Simulation summary

orthorhombic Ge4TiV (space group F222), (001) in-plane biaxial strain of -1.6% / PBEsol / largest V–ligand distance in the first coordination shell: 2.782 angstrom / out-of-plane strain ε⊥ for the (001) orientation: 0.828 %
orthorhombic CVW (space group Pmn21) / PBE / largest V–ligand distance in the first coordination shell: 2.057 angstrom
TaNb2VO10 (space group Pm), -2.25% biaxial strain in the (001) plane / PBEsol / largest V–ligand distance in the first coordination shell: 2.069 angstrom / out-of-plane strain ε⊥ for the (001) orientation: 1.981 %
monoclinic C2N3Nb4V (space group Cm), (001) in-plane biaxial strain of -1% / PBEsol / largest V–ligand distance in the first coordination shell: 2.267 angstrom / out-of-plane strain ε⊥ for the (001) orientation: 0.686 %
triclinic O14P4SrV2 (space group P-1), uniaxial strain ∥ [010]: -0.75% / PBEsol / largest V–ligand distance in the first coordination shell: 2.089 angstrom / mean transverse normal strain: 0.476 %
orthorhombic iron vanadate (space group Cmcm) / r2SCAN (remark: not the ground state) / largest V–ligand distance in the first coordination shell: 1.778 angstrom
orthorhombic NbSe4V (space group Cmmm), (001) in-plane biaxial strain of -2% / PBEsol / largest V–ligand distance in the first coordination shell: 2.435 angstrom / out-of-plane strain ε⊥ for the (001) orientation: 1.741 %
orthorhombic S8VW3 (space group Pmm2), uniaxial strain ∥ [100]: -0.8% / PBE+D3(BJ) / largest V–ligand distance in the first coordination shell: 2.364 angstrom / mean transverse normal strain: 0.132 %